Compound  Symmetry  Case  Functional  Remark  Result
ZrSn2S5Se  Cm  -  HSE06+D3  -  lattice constant a 13.86 Å; lattice constant b 3.668 Å; lattice constant c 8.905 Å; density 4.348 g/cm³; mean distance to the nearest neighbour 2.557 Å; β of the conventional cell 106.7 °
Sr2CaIn2As4  P-1  neutral point defect v_Ca, pure-element reservoirs, 36-atom supercell  DFT-HSE06  doubtful: it includes the strain energy of another functional's geometry  formation energy 3.45 eV
ZrTi2Mn  P4/mmm  (110) surface, 4.2 Å thin film  DFT-HSE06  doubtful: it includes the strain energy of another functional's geometry  surface energy 1.99 J/m2
HfZrGa2  Cc  point defect Si_Ga (next to 2 Ga, 3 Hf and 4 Zr), sublattice concentration 1/16  DFT-PBEsol  -  density of states within about 0.4 eV of the Fermi level 0.561 states/eV per atom